Relaxed structures from a DFT study of Hf on Ga's site near the interface of amorphous HfO2 on amorphous InGaZnO4

They can include metastable forms and reference structures, such as a clean host or a free molecule. Learned potentials proposed many of the starting structures, and made any amorphous part.

A periodic cell (Ga39Hf81In40O320Zn40, charge +1), relaxed in HSE06:
520
Lattice="11 11 0 -11 11 0 0 0 26.3517" pbc="T T T"
O -4.945 8.416 0.125
O 6.053 8.423 0.107
O -3.122 12.07 0.061
O 7.891 12.068 0.061
In -9.28 9.33 0.24
In 1.716 9.328 0.24
O 4.369 5.731 0.424
O 4.373 16.727 0.43
O -5.81 11.096 0.476
O 5.184 11.1 0.482
Ga 0.875 4.339 0.715
O -7.568 8.287 0.663
O 3.43 8.292 0.662
Ga 0.871 15.345 0.713
In -1.445 2.141 0.889
O -0.603 5.614 0.863
In -1.463 13.156 0.885
O -0.601 16.62 0.88
Zn -5.76 13.033 1.002
Zn 5.23 13.037 1.004
O 0.189 7.978 1.132
O 0.198 18.982 1.128
O -3.329 9.795 1.522
O 7.667 9.794 1.519
Zn -4.038 7.477 1.599
Zn 6.972 7.491 1.575
O -3.813 5.414 1.694
O -3.814 16.428 1.676
In -6.151 9.57 1.811
In 4.844 9.574 1.813
In -1.296 9.535 1.868
O -10.253 10.304 1.862
O 0.748 10.297 1.863
In -9.104 12.049 1.906
In 1.884 12.044 1.903
In -1.295 20.533 1.866
O 0.784 2.853 1.991
O 1.844 5.382 1.979
O 0.784 13.857 1.99
O 1.847 16.377 1.982
Zn -3.722 11.605 2.074
Zn 7.267 11.599 2.07
Ga -1.987 5.512 2.19
In 3.631 6.62 2.17
O -7.344 13.167 2.206
O 3.645 13.154 2.204
Ga -1.997 16.522 2.211
In 3.637 17.609 2.18
O -2.235 7.441 2.328
O -2.229 18.451 2.317
O -4.396 13.429 2.39
O 6.602 13.419 2.379
Ga 0.65 6.776 2.473
Ga 0.656 17.778 2.467
O -1.745 3.679 2.611
O -1.762 14.683 2.61
O -1.751 11.911 2.671
O 9.247 11.911 2.677
O -5.662 7.751 2.79
O 5.348 7.753 2.767
O -7.782 10.458 2.811
O 3.212 10.453 2.826
Zn 2.963 3.797 2.901
Zn 2.941 14.785 2.889
Zn -4.81 15.229 2.898
Zn 6.198 15.217 2.938
O 1.989 7.829 3.126
O 1.996 18.83 3.123
O -5.136 10.848 3.401
O 5.862 10.841 3.419
O 4.513 4.93 3.478
O 4.495 15.891 3.476
O -0.544 5.929 3.627
Ga -9.344 9.63 3.555
Ga 1.648 9.623 3.566
O -0.532 16.938 3.631
Zn -6.745 11.947 3.703
Zn 4.249 11.944 3.699
In 0.115 3.857 3.783
Zn -2.839 13.478 3.843
Zn 8.18 13.462 3.809
In 0.097 14.86 3.768
O -0.722 9.299 3.931
O -0.729 20.299 3.926
O -9.77 11.611 4.097
O 1.215 11.621 4.09
In -1.918 7.598 4.515
O -3.333 16.974 4.537
In -1.899 18.6 4.518
O 2.003 4.033 4.583
O -3.403 6.007 4.601
In -0.814 11.374 4.583
In 10.202 11.373 4.586
O 1.98 14.991 4.591
In 5.796 7.15 4.711
In -5.23 7.172 4.754
Ga -4.161 10.379 4.857
Ga 6.837 10.363 4.874
O 3.698 6.874 4.997
O -3.741 8.645 4.991
O 7.257 8.627 5.009
O 6.818 14.282 5.011
O 3.685 17.812 4.993
O -4.206 14.271 5.066
O -0.767 2.64 5.185
O -0.825 13.673 5.172
O 8.188 11.638 5.256
O -2.815 11.652 5.259
O -8.931 9.446 5.408
O 2.062 9.455 5.431
O -7.238 12.69 5.406
O 3.775 12.717 5.405
In 3.61 15.807 5.547
In 3.633 4.863 5.551
Ga -3.759 4.802 5.948
Ga -3.737 15.819 5.915
Zn 5.503 13.15 6.008
Ga -7.997 8.046 6.116
In -8.965 11.614 6.08
In 2.014 11.65 6.057
Zn -5.552 13.156 6.085
Ga 3.003 8.056 6.161
O -5.01 11.086 6.349
O -5.353 16.637 6.318
O -5.422 5.515 6.398
O -1.078 7.512 6.442
O 5.99 11.095 6.364
O -0.033 10.768 6.497
O -1.097 18.507 6.465
O -0.044 21.738 6.496
O -6.246 8.488 6.701
Zn 0.37 8.815 6.722
O 4.713 8.535 6.816
Zn 0.37 19.8 6.756
Ga -0.318 3.052 6.926
Ga -0.374 14.087 6.906
Ga -3.249 11.97 7.099
Ga 7.794 11.998 7.083
O 0.107 4.77 7.4
O -2.621 4.889 7.391
O 1.802 7.46 7.4
O 0.07 15.786 7.446
O -2.677 15.91 7.428
O 1.816 18.465 7.365
Ga -6.127 10.151 7.478
Ga 4.83 10.226 7.488
O 1.028 12.979 7.534
O 1.036 1.912 7.59
O 3.309 4.507 7.563
Ga -1.203 6.095 7.56
O 3.188 15.39 7.599
Ga -1.247 17.109 7.599
Zn -5.439 7.01 7.711
Zn 5.517 6.988 7.734
O -7.878 10.679 7.697
O 3.089 10.792 7.718
O -4.506 13.239 7.727
O 6.551 13.299 7.665
O -1.749 2.154 7.755
O -1.779 13.188 7.768
Zn 1.762 5.617 8.083
O -2.518 10.63 8.127
O 8.426 10.626 8.142
Zn 1.721 16.701 8.131
In -0.574 11.445 8.422
In 10.419 11.385 8.43
O -3.819 7.319 8.668
O 7.131 7.341 8.728
Zn 2.21 13.796 8.781
O 0.574 20.527 8.844
O 0.594 9.595 8.871
In -3.18 14.443 8.945
In -3.082 3.461 8.978
O -5.257 10.387 9.049
Ga 4.461 15.539 9.041
O 5.626 10.584 9.107
Zn 2.068 2.216 9.158
Ga 4.229 4.484 9.249
Ga 2.362 9.962 9.217
O 4.47 17.408 9.204
O 4.538 6.365 9.283
O -0.721 6.696 9.302
In -3.434 9.212 9.279
In 7.526 9.227 9.305
Ga -8.634 9.961 9.256
Zn 5.624 12.557 9.34
O -0.812 17.71 9.349
Zn -5.428 12.361 9.482
O -7.022 13.645 9.532
O 4.06 13.739 9.487
O 6.211 15.524 9.76
O 3.627 8.79 9.872
O -7.358 8.874 9.995
O -4.861 15.442 10.028
O 2.388 5.373 10.088
Ga -0.097 8.346 10.069
O 2.218 16.538 10.064
Ga -0.141 19.362 10.102
O -8.804 11.435 10.282
O -3.718 12.885 10.287
O 7.294 12.906 10.294
O -0.822 0.908 10.395
O -0.709 11.869 10.415
O -1.733 3.925 10.488
In -4.644 6.569 10.508
Ga 3.136 7.082 10.514
Ga 3.138 18.128 10.528
In 6.309 6.591 10.561
O -1.722 9.019 10.615
O 2.677 11.106 10.627
O -1.772 20.077 10.644
O 1.482 13.77 10.65
O -2.014 14.961 10.652
Ga -1.29 5.678 10.751
Ga -1.423 16.697 10.787
O 1.421 2.72 10.949
O 1.399 7.897 11.062
O -4.507 8.741 11.081
O 6.365 8.889 11.064
Ga -6.074 9.818 11.101
Hf 4.724 10.114 11.089
O 1.368 18.97 11.088
O -5.934 11.648 11.315
In 8.461 11.574 11.385
In -2.494 11.661 11.38
In 3.335 13.015 11.491
Ga 1.614 15.438 11.479
Ga 1.727 4.381 11.629
O -2.796 6.352 11.553
Zn 0.834 11.55 11.596
Zn -10.282 11.607 11.579
O 5.188 12.064 11.584
In -7.576 12.835 11.57
O -2.854 17.483 11.604
Zn -4.189 14.324 11.698
O -6.438 6.709 11.809
O 0.06 5.235 11.909
O 4.541 6.773 11.896
Zn 6.451 13.784 11.925
O -0.042 16.212 11.893
O 3.539 3.93 12.097
O 3.347 15.017 12.114
In -1.161 3.208 12.407
In -2.444 8.389 12.53
In -1.161 14.259 12.547
O 0.35 9.944 12.591
In -2.388 19.442 12.613
O 0.251 20.952 12.572
O -6.757 9.393 12.781
Ga 4.441 16.22 12.847
Ga 4.478 5.228 12.89
O 4.202 9.518 12.865
O -3.054 13.143 12.899
O 7.993 13.068 12.925
Ga 1.041 8.298 12.957
O -2.822 10.474 13.003
O 8.032 10.462 13.031
O 6.087 15.354 13.043
Ga 1.045 19.335 12.966
O -0.229 12.544 13.141
O -0.191 1.582 13.182
O 2.578 12.072 13.236
O -4.806 15.522 13.153
O -0.623 7.469 13.333
O -8.344 12.01 13.313
O -0.616 18.479 13.366
O 2.017 6.717 13.46
Zn -5.488 8.214 13.488
Zn 5.467 8.246 13.499
O 1.063 14.875 13.55
O 1.992 17.701 13.451
O 1.244 3.928 13.579
Zn -3.282 5.651 13.564
O -3.81 7.5 13.75
Zn -3.284 16.802 13.748
O 7.182 7.634 13.815
O -1.58 4.564 13.932
Zn -0.753 10.713 13.924
Zn 10.366 10.748 14.011
O -1.648 15.646 14.006
Hf 0.234 5.706 14.099
Hf 0.235 16.717 14.129
Zn -7.702 10.318 14.151
Zn 3.116 10.386 14.189
Hf 1.459 2.142 14.452
Hf 1.406 13.123 14.472
Hf -3.572 11.975 14.636
O 4.255 5.518 14.712
Hf 7.46 11.911 14.664
O 4.274 16.538 14.668
O 1.85 19.862 14.733
O 1.829 8.857 14.768
O 5.669 13.233 15.084
O -5.334 13.258 15.082
Hf 2.972 7.139 15.288
O -6.286 8.207 15.325
O 4.702 8.202 15.325
Hf 2.985 18.141 15.258
O -2.037 10.896 15.396
O 9.019 10.865 15.404
Hf -5.343 15.235 15.414
Hf 5.631 15.213 15.39
O -3.657 5.092 15.518
O -10.3 11.32 15.524
O 0.665 11.322 15.508
O -4.902 10.826 15.716
O 6.1 10.81 15.749
O 8.473 13.323 15.728
O -2.567 13.366 15.719
O -3.675 16.206 15.703
O 1.641 5.653 15.821
O -8.098 13.62 15.843
O 2.877 13.633 15.82
O 1.656 16.651 15.816
O 0.135 2.795 15.921
O -0.806 5.993 15.871
O 0.074 13.802 15.924
O -0.785 17.008 15.914
Hf -1.839 4.266 16.15
O -7.63 10.725 16.061
O 3.329 10.763 16.07
Hf -1.816 15.277 16.208
Hf -6.474 12.263 16.531
Hf 4.539 12.254 16.537
Hf -0.958 1.171 16.594
Hf -0.999 12.159 16.577
Hf -9.683 9.727 16.722
Hf 1.281 9.728 16.735
Hf -5.173 9.045 16.783
Hf 5.836 9.017 16.788
O -3.503 8.041 16.94
O 7.518 8.042 16.939
O 2.381 7.854 17.148
O -0.219 8.245 17.129
O 2.398 18.85 17.127
O -0.19 19.256 17.137
O -5.629 15.273 17.343
O 5.405 15.303 17.331
Hf 0.565 6.388 17.422
Hf 0.604 17.405 17.444
Hf 1.76 3.349 17.468
Hf 1.77 14.354 17.475
O -0.139 4.33 17.64
O -0.114 15.333 17.656
O -0.515 10.598 17.808
O 10.485 10.599 17.825
O -2.717 4.661 17.904
O -5.92 7.416 17.922
O 5.089 7.399 17.916
O -5.155 12.467 18.045
O 5.86 12.473 18.048
O -2.688 15.613 17.972
Hf -1.97 8.754 18.143
Hf -1.953 19.752 18.144
Hf -4.275 6.129 18.198
O 3.483 13.287 18.244
Hf -4.249 17.099 18.16
O -1.674 1.977 18.304
O -1.66 12.969 18.305
O -7.537 13.28 18.262
O -8.739 10.255 18.353
O 2.248 10.252 18.359
O 2.079 5.147 18.54
O -5.898 9.922 18.527
O 5.098 9.921 18.515
O 2.106 16.145 18.547
O 1.023 1.959 18.62
O -3.043 10.404 18.557
O 7.962 10.395 18.57
O 1.047 12.975 18.642
Hf -7.459 8.503 19.025
Hf 3.535 8.501 19.022
O -2.892 7.208 19.226
Hf -5.79 14.206 19.157
Hf 5.219 14.214 19.156
O -2.874 18.179 19.203
Hf -1.193 3.778 19.288
O -0.427 6.141 19.311
Hf -1.166 14.762 19.31
O -0.406 17.13 19.319
Hf -1.327 11.397 19.649
Hf 9.667 11.413 19.648
O -5.181 5.3 19.718
O 1.665 7.777 19.704
Hf 6.312 11.248 19.749
Hf -8.451 11.841 19.68
Hf 2.561 11.839 19.679
O -5.156 16.279 19.702
O 1.669 18.769 19.688
Hf -4.691 11.251 19.752
O -1.016 8.997 19.963
O -1.017 19.957 19.975
O -4.168 13.495 20.174
O 6.835 13.516 20.178
Hf 1.366 5.773 20.359
O -6.452 12.271 20.371
O 4.557 12.274 20.364
Hf 1.378 16.765 20.371
O -2.397 4.778 20.506
O -2.353 15.763 20.548
O -8.011 9.925 20.618
O 3.001 9.925 20.616
O -10.483 11.173 20.61
O 0.531 11.176 20.612
O 0.398 4.039 20.703
O -6.742 7.601 20.67
O 4.26 7.594 20.661
O 0.429 15.025 20.718
O -1.305 2.203 20.751
O -1.286 13.182 20.754
O -6.832 14.828 20.794
O 4.169 14.824 20.793
Hf -1.749 6.67 20.918
O -2.895 11.163 20.922
O 8.104 11.172 20.926
Hf -1.741 17.679 20.913
Hf 0.795 9.128 21.041
Hf 0.797 20.123 21.037
O -5.013 9.921 21.449
O 5.989 9.919 21.44
O -8.739 13.007 21.373
O 2.279 12.993 21.38
Hf 4.666 5.718 21.591
Hf 4.663 16.717 21.603
O 0.152 7.028 21.741
Hf -3.491 14.553 21.737
O 0.165 18.024 21.744
Hf -3.468 3.556 21.75
Hf 0.372 2.245 21.869
O -3.072 7.826 21.88
Hf 0.39 13.227 21.868
O -3.083 18.827 21.864
O 2.536 5.921 21.97
O 2.542 16.926 21.984
O -4.496 5.213 22.291
Hf -6.816 9.225 22.254
Hf 4.187 9.225 22.252
Hf -6.885 13.33 22.318
Hf 4.128 13.329 22.319
O -4.493 16.22 22.285
Hf -3.102 9.779 22.399
Hf 7.903 9.775 22.39
O 2.08 8.683 22.6
O -0.927 9.562 22.575
O 2.078 19.685 22.602
O -0.927 20.556 22.573
O -2.059 5.605 22.84
O -6.971 11.226 22.843
O 4.043 11.228 22.844
O -4.852 13.429 22.884
O 6.164 13.433 22.887
O -2.049 16.646 22.862
O -5.911 7.387 23.094
O 5.086 7.392 23.09
O 4.143 4.288 23.208
O -2.306 13.905 23.243
O 4.145 15.284 23.211
O -2.284 2.888 23.254
Hf 1.539 6.954 23.433
Hf 1.536 17.961 23.445
O 0.597 0.825 23.45
O 0.4 3.398 23.52
O 0.608 11.816 23.456
O 0.391 14.386 23.521
Hf -3.754 6.726 23.563
Hf -3.75 17.732 23.559
O -2.492 11.118 24.018
O 8.509 11.113 24.018
O -3.757 8.767 24.12
O 7.252 8.769 24.112
Hf -1.314 4.424 24.344
O -7.748 13.115 24.295
O 3.253 13.113 24.297
Hf -1.312 15.419 24.334
Hf -0.604 10.421 24.374
Hf 10.398 10.419 24.371
O -7.03 9.271 24.502
O 3.967 9.273 24.5
O 0.097 6.027 24.576
O -4.882 11.316 24.579
O 6.119 11.32 24.587
Hf -3.694 12.998 24.571
Hf 7.319 12.995 24.575
O 0.098 17.023 24.588
O 2.959 6.347 24.689
O 2.961 17.346 24.695
O -5.103 5.855 24.897
O 0.62 8.64 24.896
Hf -6.877 11.242 24.868
Hf 4.123 11.242 24.87
O -5.108 16.854 24.886
O 0.621 19.636 24.895
Hf 1.197 2.069 24.994
Hf 1.196 13.068 24.999
Hf 3.993 4.363 25.169
O -2.489 6.359 25.234
Hf 3.989 15.364 25.172
Hf -6.416 7.431 25.314
Hf 4.582 7.432 25.307
O -2.503 17.361 25.257
O -2.777 3.618 25.587
O -2.766 14.609 25.589
O -5.444 14.086 25.74
O 5.55 14.09 25.747
Hf -0.833 7.283 25.846
Hf -3.722 10.031 25.789
Hf 7.284 10.031 25.784
O -0.2 0.805 25.92
O -0.266 3.338 25.932
O -1.695 9.248 25.889
O -0.207 11.812 25.922
O -0.266 14.345 25.933
Hf -0.837 18.277 25.855
O -1.693 20.248 25.89
O 2.25 3.7 25.994
O 2.249 14.7 25.997
O -8.62 11.382 26.121
O 2.376 11.38 26.121
Zn -4.152 15.82 26.229
Zn -4.18 4.799 26.252
